{"formula": "GaInO₄Zn", "sg": "P2/m, No. 10", "case": "N_{O}–Si_{Ga} pair, with an ordered cation distribution, O site with local environment 2 Ga + 2 Zn, mean neighbour distance 2.03 Å, net spin moment 0 μB when the charge is +2 and 1 μB when it is +1, in a metastable geometry when it is +2", "xc": "DD-r²SCAN", "remark": "a lower electronic state was found; from an extrapolated curve; such values missed their lab check", "energy released on relaxing charge state +1 from the equilibrium geometry of charge state +2 to its own [eV]": 4.78}
{"formula": "alpha-alumina", "case": "Bi-on-Al substitution, net spin 1 μB at charge -1 and 0 μB at charge -2", "xc": "HSE06 hybrid DFT", "remark": "such values missed their lab check", "energy released on relaxing charge state -1 from the equilibrium geometry of charge state -2 to its own [eV]": 1.56, "Huang-Rhys parameter for charge state -1, from the relaxed geometry of charge state -2": 36, "effective phonon frequency ħΩ for charge state -1 in the -1/-2 configuration coordinate diagram [meV]": 36, "energy released on relaxing charge state -2 from the equilibrium geometry of charge state -1 to its own [eV]": 1.45, "Huang-Rhys parameter for charge state -2, from the relaxed geometry of charge state -1": 32, "effective phonon frequency ħΩ for charge state -2 in the -1/-2 configuration coordinate diagram [meV]": 37}